When In<sub>2</sub>Al<sub>2</sub>PNSb<sub>2</sub> [P3m1, #156] (1 + 1 superlattice) is calculated with DFT (PBE), the density of states within about 0.4 eV of the Fermi level is 0.149 states/eV per atom.

When PtPdSiGe [Pc, #7] (2 + 2 superlattice) is calculated with optB86b-vdW, the density of states within about 0.4 eV of the Fermi level is 0.311 states/eV per atom.

When Ti<sub>2</sub>TaNbRu<sub>4</sub> [P4/mmm, #123] (2 + 2 superlattice) is calculated with DFT (PBEsol), the density of states within about 0.4 eV of the Fermi level is 0.716 states/eV per atom.

When MoWRu<sub>4</sub>Co<sub>2</sub> [P-6m2, #187] (1 + 1 superlattice) is calculated with DFT (PBE), the density of states within about 0.4 eV of the Fermi level is 1.171 states/eV per atom, the spin polarisation near the Fermi level is -6.08 % and the largest spin moment on one atom is 1.349 μB.

We ran DFT (PBEsol) on NbWS3Te [P3m1] (1 + 1 superlattice) (remark: doubtful) and found that its density of states within about 0.4 eV of the Fermi level is 0.503 states/eV per atom.

We ran SCAN on Co2NiPtGe2Si2 [Pmm2] (1 + 1 superlattice) (remark: doubtful) and found that its density of states within about 0.4 eV of the Fermi level is 0.297 states/eV per atom and its spin polarisation near the Fermi level is -39.09 %.

We ran DFT (PBE) on Fe<sub>2</sub>CuPtNi<sub>4</sub> [P2/m, #10] (2 + 2 superlattice) and found that its density of states within about 0.4 eV of the Fermi level is 1.066 states/eV per atom, its spin polarisation near the Fermi level is -61.12 % and its largest spin moment on one atom is 2.841 μB.

When Co<sub>2</sub>Pd<sub>2</sub>BiSbAs<sub>2</sub> [Pmm2, #25] (1 + 1 superlattice) is calculated with DFT (PBEsol), the density of states within about 0.4 eV of the Fermi level is 0.691 states/eV per atom and the highest zone-centre vibration of the computed cell is 269.8 cm⁻¹.

We ran DFT (PBE) on AlInMnNi [P4mm, #99] (1 + 1 superlattice) and found that its density of states within about 0.4 eV of the Fermi level is 0.544 states/eV per atom, its spin polarisation near the Fermi level is -10.30 % and its largest spin moment on one atom is 2.737 μB.

We ran WC on Fe<sub>2</sub>Ni<sub>2</sub>Co [P4/m, #83] (1 + 1 superlattice) (remark: doubtful: the average over energy may be far from the value at the Fermi level itself, and can even change the other way) and found that its density of states within about 0.4 eV of the Fermi level is 0.942 states/eV per atom and its spin polarisation near the Fermi level is -32.82 %.

We ran r2SCAN meta-GGA on Ta<sub>2</sub>Zr<sub>2</sub>Si<sub>3</sub>Ge [Pm, #6] and found that its density of states within about 0.4 eV of the Fermi level is 0.409 states/eV per atom.

When Cu2OS [P-4m2] is calculated with LDA (VWN), the density of states within about 0.4 eV of the Fermi level is 0.438 states/eV per atom.

When HfTiTa2Nb2C6 [P3m1] (1 + 1 superlattice) is calculated with r2SCAN meta-GGA, the density of states within about 0.4 eV of the Fermi level is 0.292 states/eV per atom.

We ran r2SCAN+SOC on TaNbCN [Pmm2, #25] (4 + 4 superlattice) and found that its density of states within about 0.4 eV of the Fermi level is 0.509 states/eV per atom.

When NbWS<sub>4</sub> [P-6m2, #187] is calculated with r2SCAN meta-GGA (remark: doubtful), the density of states within about 0.4 eV of the Fermi level is 0.347 states/eV per atom.

When Na<sub>6</sub>ZnAl<sub>2</sub> [C2/m, #12] is calculated with DFT (PBEsol), the density of states within about 0.4 eV of the Fermi level is 0.460 states/eV per atom.

We ran DFT (PBE) on MnP-type PdSi [Pnma] and found that its density of states within about 0.4 eV of the Fermi level is 0.264 states/eV per atom.

We ran DFT (PBEsol) on HfTiWMoSi4 [Pmm2, orthorhombic] ((1+1) SL) and found that its density of states within about 0.4 eV of the Fermi level is 0.458 states/eV per atom.

We ran DFT-LDA on Ga<sub>4</sub>Sb<sub>3</sub>P [P-43m, #215] and found that its density of states within about 0.4 eV of the Fermi level is 0.037 states/eV per atom.

When In2NAs [P3m1] is calculated with DFT (PBEsol), the density of states within about 0.4 eV of the Fermi level is 0.186 states/eV per atom.

We ran DFT (PBEsol) on ErThAu2 [Pmma] (1 + 1 superlattice) and found that its density of states within about 0.4 eV of the Fermi level is 1.968 states/eV per atom, its spin polarisation near the Fermi level is -56.89 % and its largest spin moment on one atom is 2.496 μB.

We ran PW91 on NiCuIn [P3m1] and found that its density of states within about 0.4 eV of the Fermi level is 0.685 states/eV per atom.

When P-Ti<sub>3</sub>AlC is calculated with DFT-LDA, the density of states within about 0.4 eV of the Fermi level is 0.652 states/eV per atom.

When NbTiN<sub>2</sub> [P-3m1, #164] is calculated with r2SCAN meta-GGA, the density of states within about 0.4 eV of the Fermi level is 0.601 states/eV per atom.

We ran DFT-LDA on MoTaS4 [P-6m2] and found that its density of states within about 0.4 eV of the Fermi level is 0.332 states/eV per atom.

We ran DFT (PBEsol) on Fe<sub>2</sub>Sb<sub>2</sub>PS [Pm, #6] and found that its density of states within about 0.4 eV of the Fermi level is 0.419 states/eV per atom, its spin polarisation near the Fermi level is -7.17 % and its largest spin moment on one atom is 0.650 μB.

We ran DFT (PBEsol) on IrPt [R-3m, #166] (1 + 1 superlattice) and found that its density of states within about 0.4 eV of the Fermi level is 1.303 states/eV per atom, its Drude plasma energy (mean over directions) is 8.535 eV, its Drude plasma energy (in the basal plane) is 8.370 eV, its Drude plasma energy (along c) is 8.855 eV, its resistivity times mean free path, ρλ (mean over directions) is 4.130 10⁻¹⁶ Ω m² and its resistivity times mean free path, ρλ (in the basal plane) is 4.258 10⁻¹⁶ Ω m².

When PdTeSe [P3m1] is calculated with r2SCAN meta-GGA, the density of states within about 0.4 eV of the Fermi level is 0.400 states/eV per atom.

When NiRuSi<sub>4</sub> [P4/nmm, #129] (2 + 2 superlattice) is calculated with DFT (PBE), the density of states within about 0.4 eV of the Fermi level is 0.358 states/eV per atom.

We ran DFT-LDA on VCrMo2N4 [P-3m1, trigonal] ((1+1) SL) (remark: doubtful) and found that its density of states within about 0.4 eV of the Fermi level is 0.583 states/eV per atom.

When MnCoPtNi [P4mm, #99] is calculated with DFT (PBE), the density of states within about 0.4 eV of the Fermi level is 1.163 states/eV per atom, the spin polarisation near the Fermi level is -38.10 % and the largest spin moment on one atom is 3.253 μB.

When HfZrCN [P3m1] (2 + 2 superlattice) is calculated with r2SCAN meta-GGA, the density of states within about 0.4 eV of the Fermi level is 0.231 states/eV per atom.